Calculated properties

r2SCAN meta-GGA predicts that ZnHg3Te4 (P-43m) (remark: doubtful) has a theoretical VBM–CBM gap of 0.00 eV.
PBEsol0 predicts that SrCaGeO4 (Cmcm) has a theoretical VBM–CBM gap of 5.46 eV.
HISS predicts that TcKO<sub>3</sub> (001) (P2<sub>1</sub>/m) (slab thickness = 6.5 Å) has a theoretical VBM–CBM gap of 3.62 eV.
PBEsol+DMFT predicts that a (100) film of Nb3W4Mo4 (about 14 Å thick (on the ordered crystal's own axes), with Ta for the outermost W) has a theoretical VBM–CBM gap of 0.00 eV.
r2SCAN meta-GGA gives TlY<sub>2</sub>CsSe<sub>4</sub> (11-20) (P-6m2) (slab thickness = 4.1 Å) a theoretical VBM–CBM gap of 2.89 eV.
TPSS predicts that PbSn<sub>3</sub>Ni<sub>8</sub>Yb<sub>4</sub> (P4/mmm) (remark: 4f levels left out) has a theoretical VBM–CBM gap of 0.00 eV.
HISS gives CsNiBr3 (P63/mmc) a theoretical VBM–CBM gap of 4.17 eV.
vdW-DF3-opt2 gives ordered Hf<sub>0.5</sub>Ti<sub>0.5</sub>WO<sub>4</sub> (Cm) a theoretical VBM–CBM gap of 0.00 eV.
HSE12s predicts that GaIn<sub>2</sub>P<sub>2</sub>Sb (010) (Cm) (slab thickness = 8.4 Å) has a theoretical VBM–CBM gap of 1.65 eV.
DFT-LDA gives Mo<sub>2</sub>WV<sub>2</sub> (0001) (R-3m) (slab thickness = 17.7 Å) a theoretical VBM–CBM gap of 0.00 eV.
DFT (PBEsol) predicts that ZnAgHf (100) (I4mm) (slab thickness = 7.6 Å) has a theoretical VBM–CBM gap of 0.00 eV.
When bulk WO3 (P21/c) is measured, the band gap is 2.7 eV. HSE06 hybrid DFT predicts that tetragonal WO<sub>3</sub> (101) (P4/ncc) (slab thickness = 6.6 Å) has a theoretical VBM–CBM gap of 3.63 eV.